Computed values

Formula; Space group; System; measured; Functional; Remark; ΔH_f [eV atom⁻¹]
Y2Cu8AlGa3; P-4m2; -; -; SevenNet-l3i5 (machine-learned potential); -; -0.30
MgNb2S4; Pnnm; -; -; r²SCAN+rVV10; -; -1.53
Ti3Zn2O; P4132; -; -; r²SCAN+rVV10; -; -1.18
Be2ZnCd2SSe4; Cm; -; -; HSE06; -; -0.80
ZrTaIr2; P4/mmm; -; -; optB88-vdW; doubtful: it includes the strain energy of another functional's geometry; -0.71
AlGaGe4Sb2; I-4; -; -; PET-OMat-S (machine-learned potential); -; 0.03
In8Te5SeS2; -; two-dimensional crystal; -; PET-MAD-S 1.6 (machine-learned potential); -; -0.53
Ta2MoCo; P4/mmm; -; -; PBEsol; -; -0.15
LuScInF7; Immm; -; -; N12; doubtful: it includes the strain energy of another functional's geometry; -3.58
NbMoSe4; Pmma; -; -; r²SCAN+D3(BJ); -; -0.85
AgNbSeS2; Cmc2_1; -; -; PBEsol; -; -0.70
Y2Co3RhB4C2; C222; -; -; OFR2; doubtful: it includes the strain energy of another functional's geometry; -0.53
Ti6Ga2C; Fm-3m; -; -; PBEsol; -; -0.50
V5Ru; Cmmm; -; -; LAK; doubtful: it includes the strain energy of another functional's geometry; -0.24
Ca7Pd2Au2; Imm2; -; -; PBEsol; -; -0.58
ZrScAl6; Fm-3m; -; -; r²SCAN+rVV10; doubtful: it includes the strain energy of another functional's geometry; -0.51
SrPbGeSe4; Ama2; -; -; r²SCAN; -; -1.03
Pb4Sn3S7; R3m; -; -; PET-OMat-S (machine-learned potential); -; -0.50
Mg2Cu; Fddd; -; formation enthalpy -6.95 kcal/mol (298 K); PBEsol; -; -0.10
Na3LiNpO5; Cm; -; -; PBEsol; -; -2.25
Rb2ThAg2Se4; C2/m; -; -; MS0; doubtful: it includes the strain energy of another functional's geometry; -1.18
AlGeO3; P-31m; -; -; WC; doubtful: it includes the strain energy of another functional's geometry; -2.31
NbNiGe; Pnma; -; -; r²SCAN; -; -0.53
BaNiCu2; R-3m; -; -; BLYP; doubtful: it includes the strain energy of another functional's geometry; -0.10